Computed values

hydroxylated α-cristobalite SiO2(101) (single silanols, 4.9 OH/nm²), band of the Si-O stretch of OH bonded to Si (2 modes per cell) at the reacting site after the step Ge-O-H* + Hf(NMe2)4 → Ge-O-Hf(NMe2)3* + HNMe2 (earlier: GeCl4 binds at O-H and loses Cl as HCl, then H2O replaces the grafted group's Cl with OH, releasing HCl (three times)), lateral cell size 1.6 nm² | DFT (PBEsol) (remark: the product may have lower forms) | mean length of the stretching bonds: 1.626 Å
bare Si(001) slab with the (2×1) reconstruction, band of the Ge-N stretch of NH2 bonded to Ge (mixed with the wag of NH2 bonded to Ge; one mode per cell) at the reacting site after the step NH3(g) → NH2* + H* (at neighbouring atoms of two dimers in one row (bare Ge and bare Ge)), lateral cell size 2.4 nm² | DFT (PBEsol) (remark: the product may have lower forms) | mean length of the stretching bonds: 1.864 Å
amorphous InGaZnO4 with a surface OH density of 6.9 nm⁻², band of the symmetric Si-C stretch of CH3 bonded to Si (one mode per cell) at the reacting site after the step O-H* + SiMe3(NMe2) → O-SiMe3* + HNMe2, lateral cell size 1.2 nm² | rev-vdW-DF2 (remark: one small patch, and a learned potential made the glass; the product may have lower forms) | mean length of the stretching bonds: 1.881 Å
(0001) face of beta-Si3N4 carrying 6.0 NH2 sites and 6.0 NH sites per nm², band of the N-H stretch of hydrogen-bonded NH2 bonded to Si (one mode per cell) at the reacting site after the step N-HfCl2(NH2)* + NH3 → N-HfCl(NH2)2* + HCl (earlier: HfCl4 binds at N-H and loses Cl as HCl, then NH3 replaces the grafted group's Cl with NH2, releasing HCl), lateral cell size 1.5 nm² | r2SCAN+rVV10 (remark: the product may have lower forms) | mean length of the stretching bonds: 1.025 Å | Cartesian force constant between the bond's two atoms (along the bond): 36.8 eV/Å² | hydrogen-bond length from H to N: 2.13 Å
Ru(0001) with hcp-site O at one-quarter-monolayer coverage in a (2×2) arrangement, band of the C-H stretch of CH bonded to two C and Pt (the higher in wavenumber of 2 such; 3 modes per cell) at the reacting site after the step Pt(MeCp)Me3 → Pt(MeCp)Me2* + Me*, lateral cell size 1.0 nm² | DFT (PBEsol) (remark: the product may have lower forms) | mean length of the stretching bonds: 1.091 Å
HfO2(-111) (monoclinic, hydroxylated, terminal OH 2.3/nm², bridging OH 2.3/nm²), band of the antisymmetric Hf-O stretch of O bonded to three Hf and Mo (mixed with the Hf-O stretch of OH bonded to two Hf; the higher in wavenumber of 2 such; one mode per cell) at the reacting site after the step O-H* + MoF6 → O-MoF5* + HF, lateral cell size 1.3 nm² | r2SCAN+rVV10 (remark: other bonds also changed, which the equation doesn't show; the product may have lower forms) | mean length of the stretching bonds: 2.231 Å | Cartesian force constant between the bond's two atoms (along the bond): 2.2 eV/Å²
bare Mo(110) surface, band of the symmetric Mo-C stretch of CH bonded to two C and Mo (one mode per cell) at the reacting site after the step aniline → NHPh* + H* (aniline dissociates at a bond to H), lateral cell size 1.1 nm² | DFT (PBEsol) (remark: the product may have lower forms) | mean length of the stretching bonds: 2.308 Å
Ge(100)-(2×1):H with one H bonded to each Ge of every dimer, band of the symmetric Hf-N stretch of N bonded to two C and Hf (mixed with the rock of CH3 bonded to N; symmetric N-C stretch of CH3 bonded to N; one mode per cell) at the reacting site after the step Ge-H* + Hf(NMe2)4 → Ge-Hf(NMe2)3* + HNMe2, lateral cell size 1.3 nm² | rev-vdW-DF2 (remark: the product may have lower forms) | mean length of the stretching bonds: 2.014 Å
hydroxylated α-Al2O3(0001), with 15.3 bridging OH per nm², band of the symmetric Hf-O stretch of O bonded to C and Hf (mixed with the motion of the slab's own bonds; one mode per cell) at the reacting site after the step O-H* + Hf(OMe)4 → O-Hf(OMe)3* + MeOH, 1.4 nm² cell | r2SCAN+rVV10 (remark: the product may have lower forms) | mean length of the stretching bonds: 2.007 Å | Cartesian force constant between the bond's two atoms (along the bond): 13.9 eV/Å²